Computed values

the reaction Rh(C2H4)2(acac)* → Rh(C2H4)(acac)* + C2H4* on Rh(211) precovered with 7.9 O per nm² (1.78 nm² cell, acac: acetylacetonate) was studied in harmonic transition-state theory on rev-vdW-DF2 (remark: this method missed its lab check on clean surfaces' barriers; the surface itself rearranges; any barrier to entering the layer is left out; DFT didn't follow the whole path; may be too fast, as any rise to the separated fragments isn't counted), where its log10 of the reactive sticking coefficient at 300 °C, neglecting site blocking by the layer equals -2.9.

Within harmonic transition-state theory on r²SCAN+rVV10//rev-vdW-DF2, the reaction Ir(EtCp)(chd)* → Ir(cyclo[C(CHCH3)CHCHCHCH])(chd)* + H* on Ir(111) precovered with 5.6 CO per nm² (1.61 nm² cell, chd: 1,3-cyclohexadiene) (remark: the same calculation in rev-vdW-DF2 missed its lab check on clean surfaces' barriers; any barrier to entering the layer is left out; may be too fast, as any rise to the separated fragments isn't counted) is found to have a log10 of the reactive sticking coefficient at 300 °C, neglecting site blocking by the layer of 0.0.